Simulation summary

r²SCAN+rVV10 run on Pd3NiSb12 (R-3) finished: ρ × λ (worst axis) = 20.3 ×10⁻¹⁶ Ω m²